Computed values

According to CCSD(T)//ωB97X-D3(BJ), the gas-phase dissociation AlH3(C2H4) → AlH2(C2H4) + H (remark: not checked against measurements) has a bond dissociation energy at 0 K of 2.90 eV. According to CCSD(T)//ωB97X-D3(BJ), the reaction SnCl4(g) → SnCl3(g) + Cl(g) (remark: not checked against measurements) has a bond dissociation energy at 0 K of 3.59 eV. At the CCSD(T)//ωB97X-D3(BJ) level, the reaction SnHCl3(g) → SnHCl2(g) + Cl(g) (remark: not checked against measurements) shows a bond dissociation energy at 0 K of 3.76 eV. According to ωB97M-V//ωB97X-D3(BJ), the reaction PdOF(g) → PdO(g) + F(g) (remark: not checked against measurements) has a bond dissociation energy at 0 K of 3.61 eV. According to PBE0-D3(BJ)//ωB97X-D3(BJ), the reaction Nb(O)H3(g) → NbH3(g) + O(g) (remark: not checked against measurements; a structure keeps a stray imaginary mode) has a bond dissociation energy at 0 K of 7.71 eV. At the B2GP-PLYP-D3(BJ)//ωB97X-D3(BJ) level, the reaction AsH(CF3)(g) → AsH(g) + CF3(g) (remark: not checked against measurements) shows a bond dissociation energy at 0 K of 2.44 eV. According to ωB97M-V//ωB97X-D3(BJ), the gas-phase dissociation MoCl3(NEtMe) → MoCl2(NEtMe) + Cl (remark: not checked against measurements) has a bond dissociation energy at 0 K of 3.39 eV. According to B2GP-PLYP-D3(BJ)//ωB97X-D3(BJ), the gas-phase dissociation MoMeCl2 → MoMeCl + Cl (remark: not checked against measurements) has a bond dissociation energy at 0 K of 4.11 eV. According to CCSD(T)//ωB97X-D3(BJ), the gas-phase dissociation Se(SiMe3) → Se + SiMe3 (remark: not checked against measurements) has a bond dissociation energy at 0 K of 3.39 eV. According to PBE0-D3(BJ)//ωB97X-D3(BJ), the gas-phase dissociation BCl3(OMe2) → BCl3 + Me2O (remark: not checked against measurements) has a bond dissociation energy at 0 K of 0.48 eV. At the CCSD(T)//ωB97X-D3(BJ) level, the gas-phase dissociation InMe(NMe2) → InMe + NMe2 (remark: not checked against measurements) shows a bond dissociation energy at 0 K of 1.08 eV. At the CCSD(T)//ωB97X-D3(BJ) level, the gas-phase dissociation NsBu2 → CH3CH2CH(CH3)NC(CH3)CH2CH3 + H (parent molecule: di-sec-butylaminyl radical) (remark: not checked against measurements) shows a bond dissociation energy at 0 K of 1.19 eV. According to ωB97M-V//ωB97X-D3(BJ), the gas-phase dissociation ZnEtBr → ZnBr + C2H5 (remark: not checked against measurements) has a bond dissociation energy at 0 K of 2.89 eV. According to CCSD(T)//ωB97X-D3(BJ), the gas-phase dissociation TiCl3I → TiCl3 + I (remark: not checked against measurements; some of this molecule's thresholds have a large triples correction) has a bond dissociation energy at 0 K of 2.49 eV. According to r²SCAN-D4//ωB97X-D3(BJ), the gas-phase dissociation SiMe3(Me-amd) → SiMe3 + Me-amd (Me-amd: N,N'-dimethylacetamidinato) (remark: not checked against measurements) has a bond dissociation energy at 0 K of 3.74 eV. According to r²SCAN-D4//ωB97X-D3(BJ), the gas-phase dissociation GaF3(SMe2) → GaF2(SMe2) + F (remark: not checked against measurements) has a bond dissociation energy at 0 K of 5.43 eV. At the B2GP-PLYP-D3(BJ)//ωB97X-D3(BJ) level, the reaction Ge(NH2)3(g) → Ge(NH2)2(g) + NH2(g) (remark: not checked against measurements) shows a bond dissociation energy at 0 K of 1.44 eV. According to PBE0-D3(BJ)//ωB97X-D3(BJ), the gas-phase dissociation AlCpH → AlCp + H (remark: not checked against measurements) has a bond dissociation energy at 0 K of 1.20 eV. At the B2GP-PLYP-D3(BJ)//ωB97X-D3(BJ) level, the gas-phase dissociation WCl(NH2) → W(NH2) + Cl (remark: not checked against measurements; a ground state's spin is unsure) shows a bond dissociation energy at 0 K of 4.62 eV. According to r²SCAN-D4//ωB97X-D3(BJ), the gas-phase dissociation BCl2(OPh) → BCl2 + OPh (remark: not checked against measurements) has a bond dissociation energy at 0 K of 4.58 eV. At the B2GP-PLYP-D3(BJ)//ωB97X-D3(BJ) level, the gas-phase dissociation InMe3(CO) → InMe2(CO) + CH3 (remark: not checked against measurements) shows a bond dissociation energy at 0 K of 2.68 eV. At the ωB97M-V//ωB97X-D3(BJ) level, the gas-phase dissociation TiHF → TiF + H (remark: not checked against measurements) shows a bond dissociation energy at 0 K of 2.85 eV. According to B2GP-PLYP-D3(BJ)//ωB97X-D3(BJ), the gas-phase dissociation PtMe(cod) → PtMe + cod (cod: 1,5-cyclooctadiene) (remark: not checked against measurements) has a bond dissociation energy at 0 K of 2.38 eV. At the B2GP-PLYP-D3(BJ)//ωB97X-D3(BJ) level, the reaction InH2(AsH3)(g) → InH2(g) + AsH3(g) (remark: not checked against measurements) shows a bond dissociation energy at 0 K of 0.32 eV.